Calculated properties

At the r²SCAN level, GaNi5As2 (#71) shows an average Ni Bader charge of -0.02 e, an average Ga Bader charge of 0.38 e and an average As Bader charge of -0.14 e.
According to r²SCAN, AuY2As (#63) has a DOS(EF) of 0.39 per eV per atom.